## TlInUS3 in Cmcm
r2SCAN+rVV10 results
density ρ: 6.54 g/cm3
E_compound − E_competing phases: 121 meV/atom
cohesive energy: 4.41 eV per atom

## BiBaO3 in R3, rhombohedral
HSE06 results
computed band gap E_g: 2.76 eV

## B5AsP4 in R3m, rhombohedral
HSE06+D3 results
volume per atom: 11.6 A^3/atom

## bixbyite Al2O3 in Ia-3, cubic
G0W0@r2SCAN results
computed lowest direct G₀W₀ quasiparticle gap including SOC: 8.86 eV
smallest vertical gap minus band gap by single-shot GW including spin-orbit effects: 0.02 eV

## Mo3Rb2O10 in Pnma, orthorhombic
r2SCAN+U+rVV10 results
magnetic moment per atom: 0.00 μB per atom

## Ir3Na2O8 in C2/m, monoclinic
r2SCAN results
density ρ: 7.30 g/cm3
cohesive energy: 4.65 eV per atom

## Nb12In5O32 in P2/m, monoclinic
r2SCAN results
magnetic moment per atom: 0.00 μB per atom

## Sn3SrSe4 in R-3m, rhombohedral
HSE06 results
computed band gap E_g: 0.46 eV

## W8CuCa7O32 in P-4, tetragonal
r2SCAN+U+rVV10 results
density ρ: 6.45 g/cm3
E_compound − E_competing phases: 38 meV/atom

## KTeOF5 in P1, triclinic
r2SCAN+rVV10 results
formation energy per atom: -2.29 eV per atom

## Fe12(BO3)(CO3)11 in P1
r2SCAN+U results
density ρ: 3.94 g/cm3
E_compound − E_competing phases: 6 meV/atom

## Zn8SeS7 in Pm, monoclinic
r2SCAN+rVV10 results
shear elastic modulus: 34 GPa
E: 89 GPa